Simulation summary

When adsorbed S* on the (111) facet of cubic elemental silver in Fm3̄m, no. 225 (stepped (557) surface, unreconstructed, close-packed {100}-faceted steps, 14.1 Å terraces, S adsorbed every 8.6 Å along the step, coordinated to 2 Ag at its edge and 2 at its base) is calculated with RPBE on rescaled PBEsol geometries (remark: not checked against measurements; sensitive to the k-mesh), the relative energy ΔE with respect to the most favorable terrace site is -0.16 eV.
We ran r2SCAN+rVV10 on rescaled PBEsol geometries on adsorbed F* on the (111) facet of cubic copper in Fm3̄m, no. 225 (hcp-hollow F, 3-fold coordinated by terrace Cu in the middle of a terrace 12.4 Å across, non-reconstructed (557) slab with close-packed A-type edges (square microfacets), 7.6 Å of step per F atom) (remark: not checked against measurements) and found that its relative energy ΔE with respect to the most favorable terrace site is 0.06 eV.
We ran RPBE on rescaled PBEsol geometries on adsorbed Cl* on the (0001) facet of hexagonal ruthenium metal in P6₃/mmc, no. 194 (close-packed type A step with a fourfold microfacet, unreconstructed (011̄9) vicinal slab, step types alternating between A and B, terraces of mean width 10.5 Å, 8.1 Å of step length per Cl atom, step-bound Cl in 2-fold coordination with step-edge Ru) (remark: not checked against measurements) and found that its relative energy ΔE with respect to the most favorable terrace site is -0.37 eV.
We ran r2SCAN+rVV10 on rescaled PBEsol geometries on adsorbed H* on the (111) facet of cubic platinum in Fm3̄m, no. 225 (fcc-hollow H, 3-fold coordinated by terrace Pt in the middle of a terrace 13.6 Å across, non-reconstructed (557) slab with close-packed A-type edges (square microfacets), 8.3 Å of step per adsorbate) (remark: not checked against measurements; a single point with large forces left, so relaxing it would change the energy) and found that its relative energy ΔE with respect to the most favorable terrace site is 0.06 eV.